Calculated properties

compound, space group, case, observed, functional, remark, result
chalcopyrite CdGeP2, I-42d, -, band gap = 1.8 eV (0 K), DFT-HSE06, -, calculated E_g^dir 1.67 eV
rhombohedral LaAlO3, R-3c, (11-20) surface, -, DFT-r2SCAN, -, surface energy σ 1.51 J m⁻²
PdCu2Te3, P6_3/mmc, -, -, DFT-r2SCAN, -, r2SCAN resistivity of a square wire of width 8 nm at 300 K 65.8 micro-ohm cm
Ca3N2, Pbca, (001)-oriented surface, -, DFT-r2SCAN, -, E_vac − E_VBM 3.03 eV
OsMnV2, Fm-3m, -, -, DFT-r2SCAN, -, max. atomic moment 3.03 μB; saturation magnetic polarisation J_s 0.12 T; magnitude of the spin polarisation of the Fermi-level density of states 41 %
VMg2O3, P-3m1, temperature: 300, -, DFT-r2SCAN, -, "r2SCAN BTE 4ph share of heat-carrying phonon scattering at T = 300 K 10.2 %; MFP below which phonons contribute 50% of κ_lat at 300 K (r²SCAN, BTE) 27.4 nm; increase in κ_L from natural abundance to isotopically pure at 300 K in r2SCAN 8.1 %"
HfY2N3, C2/m, (131)-oriented surface, -, DFT-r2SCAN, -, work function Φ 1.58 eV
Ga6W11Te5Se6S17, P3, -, -, r2SCAN+rVV10, -, formation energy per atom -0.68 eV/atom
Al4GeO8, P4_2/nnm, -, -, DFT-r2SCAN, -, atomic volume 9.2 Å^3/atom
Ag3Li, I4/mmm, (100)-oriented surface, -, DFT-r2SCAN, -, surface energy σ 0.91 J m⁻²
Y2Si7O2, R-3m, -, -, DFT-r2SCAN, -, net magnetization 0.00 Bohr magnetons per atom
Sb2Te3, Pnma, (103)-oriented surface, -, r2SCAN+rVV10, -, surface energy σ 0.23 J m⁻²
AuCuTl2Ge2Te6, C2/c, -, -, DFT-r2SCAN, -, modulus of rigidity 8 GPa; modulus of elasticity 21 GPa
chalcopyrite BeGeAs2, -, temperature: 300, -, DFT-HSE06, -, "largest eigenvalue of the κ_l tensor at 300 K (HSE06 + BTE) 50.06 W/(m·K); average lattice thermal conductivity without isotope scattering at 300 K from the Boltzmann transport equation using HSE06 52.37 W/(m·K); relative weight of the four-phonon channel in the scattering of phonons that carry heat, from HSE06-based Boltzmann transport at 300 K 5.7 %; MFP below which phonons contribute 50% of κ_lat at 300 K (HSE06, BTE) 425.1 nm; HSE06 lattice thermal conductivity in the a direction at 300 K from the phonon BTE 50.06 W/(m·K); HSE06-BTE κ_l ∥ b at 300 K 50.06 W/(m·K)"
Sn3Ir2Li, P6_3/mmc, -, -, DFT-r2SCAN, -, formation energy per atom -0.30 eV/atom
Ga2CaGe2As2, R-3m, -, -, DD-RSH-CAM with spin-orbit coupling, -, calculated energy band gap 0.49 eV
ThBa10Te24, P422, -, -, r2SCAN+rVV10, -, crystallographic density D_x 5.76 g/cc; decomposition energy (negative if stable) 20 meV per atom; cohesive energy E_c 3.88 eV/atom
MoSe2, R3m, (11-20) surface, -, r2SCAN+rVV10, -, surface energy σ 1.88 J m⁻²
Ba6N2Se3, R-3c, "temperature: 600, bands: hse06, carriers: holes, doping: 19", -, strained cells' stresses (r2SCAN), -, longitudinal elastic constant c_l (input to AMSET) 68 GPa
TiNb2, P21/m, (010) surface, -, r2SCAN+rVV10, -, surface energy σ 2.43 J m⁻²
GaBiO3, Cmc2_1, -, -, DFT-r2SCAN, -, calculated energy band gap 2.59 eV
Re3CN, P-3m1, -, -, DFT-r2SCAN, -, net magnetization 0.00 Bohr magnetons per atom
Ba4As3, I-43d, -, -, DFT (LDA), -, modulus of rigidity 17 GPa; modulus of elasticity 44 GPa
Ge8Te7Se, R3m, -, -, "an independent-particle absorption spectrum (r2SCAN+D4, shifted to HSE06's gap)", -, calculated energy of the absorption threshold above the fundamental gap 0.34 eV; birefringence at 589 nm 0.088; refractive index at a wavelength of 589 nm 5.62
Rb7Na3Er4IO3F21, R3m, -, -, DFT-HSE06, 4f levels left out, calculated energy band gap 6.43 eV
Mo2GeAs, P-6m2, (10-11)-oriented surface, -, DFT-r2SCAN, -, surface energy σ 1.97 J m⁻²
Mn2TiB4, Immm, -, -, DFT-PBEsol, -, "ρ_el-ph (T = 300 K, lowest-resistivity direction) 14.73 micro-ohm cm; average transport spin polarization P (phonon scattering only) 25 %; magnitude of the mean spin polarization P of the phonon-limited conductivity 25 %; highest spin polarisation of the phonon-limited conductivity along any direction 40 %"
SnAl2Cu13S16, I-42m, "double counting: fixed, kelvin: 600, wavelength: 555", -, r2SCAN+DMFT at 600 K with no U on the anions and a fixed double counting, -, paramagnetic gap from the DMFT optics calculation 0.0 eV; DMFT-calculated reflectivity R at λ = 555 nm 14 %; DMFT-calculated linear absorption coefficient for 555 nm light 19.6 per μm; ∫σ_DMFT(ω)dω/∫σ_band(ω)dω for ħω below 0.5 eV 102 %; solar absorptivity of the planar metal surface from dynamical mean-field theory 52 %; daylight transmittance of a 10 nm film of the metal from dynamical mean-field theory 80 %
Ni2Fe, I4/mmm, -, -, DFT-r2SCAN, -, formation energy per atom -0.07 eV/atom
LaNiSb, F-43m, -, -, DFT-r2SCAN, -, crystallographic density D_x 7.37 g/cc; decomposition energy (negative if stable) 88 meV per atom; cohesive energy E_c 4.64 eV/atom
AuIn3Te5, P1, -, -, r2SCAN+rVV10, -, crystallographic density D_x 6.38 g/cc; decomposition energy (negative if stable) 5 meV per atom; cohesive energy E_c 3.05 eV/atom
TaW, P4/nmm, -, -, DFT-r2SCAN, -, atomic volume 16.8 Å^3/atom